LAK run on Li₃VSe₂Te₂ (Cmm2, No. 35) (remark: doubtful: it includes the strain energy of another functional's geometry) finished: formation energy = -0.89 eV/atom
rev-vdW-DF2 run on gold gallium sulfide (AuGaS₂) (I4̄2d, No. 122) finished: formation energy = -0.43 eV/atom
DFT (PBEsol) run on MgCo2In (Fm-3m) finished: formation energy = 0.09 eV/atom
PET-OMat-S (machine-learned potential) run on Mg2La3Ga (Cmmm) finished: formation energy = -0.27 eV/atom
r2SCAN+D3(BJ)-ATM run on ZnHOF (R3m, No. 160), R3m starting geometry finished: formation energy = -1.80 eV/atom
DFT (PBEsol) run on La3InO (P4/mmm) finished: formation energy = -1.36 eV/atom
DFT (PBEsol) run on RuAsP (Pmn21) finished: formation energy = -0.56 eV/atom
RPA@r2SCAN run on γ-MgH₂ (Pbcn, No. 60), Pca2₁ before geometry optimization finished: formation energy = -0.29 eV/atom; vs expt.: MgH2 (P42/mnm): formation enthalpy -75.3 kJ/mol (298.15 K)
PET-OMat-S (machine-learned potential) run on Cu₂HgSiS₄ (Pc, No. 7) finished: formation energy = -0.38 eV/atom
BEEF-vdW run on vanadium iron oxide (VFeO₃) (R3c, No. 161) finished: formation energy = -1.78 eV/atom
MACE-MPA-0 (machine-learned potential) run on CrNi3S4 (P-43m) finished: formation energy = -0.51 eV/atom
rev-vdW-DF2 run on Na₂CdHfSe₂Te₂ (Fmm2, No. 42) (remark: doubtful: it includes the strain energy of another functional's geometry) finished: formation energy = -0.79 eV/atom